First-principles data

Compound, Case, Method, Remark, Solute contribution to the specific grain boundary resistance [fΩ m²], Specific resistance [fΩ m²], Average probability of electron reflection [%], Conductance per area from the Landauer formula [×10¹⁵ S/m²]
Cu-doped Σ17(530)[001] symmetric tilt grain boundary in bcc Mo, "substitutional solute on the Mo site, 3.46 atoms nm⁻²", PBEsol + Landauer transport, the same calculation in r2SCAN missed its lab check on pure metals' clean boundaries; may not be converged, -0.044, 0.767, 48.7, 0.6345
Si at the (11-21)[1-100] symmetric tilt grain boundary in hcp Ru, "substituting for Ru, 4.77 solute atoms per nm²", PBEsol + Landauer transport, the same calculation in r2SCAN missed its lab check on pure metals' clean boundaries; the solute changed the boundary's structure; may not be converged, 0.305, 0.703, 52.4, 0.7455